First-principles data

r2SCAN+rVV10 gives a parallel bilayer of ZrSe2 on GaSe with its upper layer shifted 5/6 of the cell's long diagonal from AbbA AbC stacking (sites lettered from the bottom, anions in capitals, strained to a common lattice, AbbA BcA is at 1/3) (remark: not checked against measurements) an energy relative to AbbA BcA stacking of 49.95 meV per unit cell, an interlayer spacing between the facing atomic planes of 3.553 Å and an electrostatic potential step (vacuum above minus below) of -108.8 mV.
DFT-LDA predicts that a parallel heterobilayer of SnS₂ on GaSe with AbbA CaB stacking (stacking order: bottom → top, anions: uppercase, in-plane lattices: strained to match) (remark: not checked against measurements) has an energy relative to AbbA BcA stacking of 10.44 meV per unit cell, an interlayer spacing between the facing atomic planes of 2.957 Å, an electrostatic potential step (vacuum above minus below) of -61.1 mV, an interlayer shear mode of rigid layers of 16.9 cm-1 and an interlayer breathing mode of rigid layers of 28.8 cm-1.